| Formula | Space group | System | Functional | Remark | Result |
|---|---|---|---|---|---|
| Hf3TaS2Te5Se | Pm | +1.5% isotropic strain within the (010) plane | r2SCAN+D3(BJ) | - | volume per atom 28.0 Å³ per atom |
| Au3CoSn3 | R-3 | - | PET-OMat-S (machine-learned potential) | - | volume per atom 20.8 Å³ per atom |
| SrRu2Se6 | P-31m | - | PBEsol | - | formation energy per atom -0.49 eV per atom |
| AgSbF4 | P4/mmm | - | HSE06 | - | me* 0.51 m_0 |
| Pt4Cu3 | R3 | - | PET-OMAD-S (machine-learned potential) | - | volume per atom 13.6 Å³ per atom |
| GeBi2Se2Te2 | R-3m | - | r²SCAN | - | mass per unit volume 7.459 g/cc; mean nearest-neighbour distance 2.905 Å; lattice constant a 4.192 Å; cell length c 39.66 Å; average nearest-neighbor distance at the 6-coordinate Bi site 3.206 Å |
| Pd2B | I4/mcm | cell parameters taken from Co2B | MS-B86bl | - | near-Fermi-level density of states (DOS, window half-width ≈ 0.4 eV) 0.306 states/eV per atom |
| AuTaF6 | R-3 | - | HSE06 | doubtful: it includes the strain energy of another functional's geometry | formation energy per atom -2.60 eV per atom |
| Mg2La2Sb2N | I4/mmm | - | MACE-MPA-0 (machine-learned potential) | - | incompressibility 62 GPa |
| NaAgCdSeS | P3m1 | uniaxially strained by +1.5% along [1-100] | HSE06 | - | theoretical minimum direct band gap 0.687 eV |
| Pb3Cd2S2Te3 | Cm | - | r²SCAN | - | theoretical VBM–CBM gap 0.50 eV |
| TiNi2Si3 | I4/mmm | - | PET-OMat-S (machine-learned potential) | - | incompressibility 152 GPa |
| Mn2RuGaN | P4/mmm | - | PBEsol | - | formation energy per atom -0.30 eV per atom |
| TaTi7N4 | P3m1 | - | r²SCAN | - | theoretical VBM–CBM gap 0.00 eV |
| MgErNi4 | F-43m | - | PET-OMat-S (machine-learned potential) | - | longitudinal sound speed in the polycrystalline material 5.019 km s⁻¹; aggregate shear-wave velocity VS 2.726 km s⁻¹; θD from the mean sound velocity 375.8 K |
| InTlF6 | P-3 | - | PET-MAD-S 1.6 (machine-learned potential) | doubtful: it relaxed to a cell whose proportions differ from the given one's by over 8% | volume per atom 15.0 Å³ per atom |